Within LDA, CoPd (space group P-6m2) (+1.2% uniaxial strain along [11-20]) is found to have a DOS near EF (about ±0.2 eV) of 1.065 states/eV per atom, a ⟨vF⟩ of 3.197 10⁵ m/s, a degree of spin polarisation around EF of -73.51 % and a maximum spin magnetic moment on a single atom of 1.889 μB. Measurements on unstrained CoPd (phase not stated) find an ordered moment of 1.97 μB (for Co, neutron diffraction). A sheet of W2Mo2STe7 (+2.25% biaxial strain in its plane) was studied in PBE+D3(BJ), where its DOS near EF (about ±0.2 eV) equals 0.297 states/eV per atom, its strain energy Es equals 11.06 meV atom⁻¹ and its avg. in-plane σ2D (tension > 0) equals 4.498 N/m.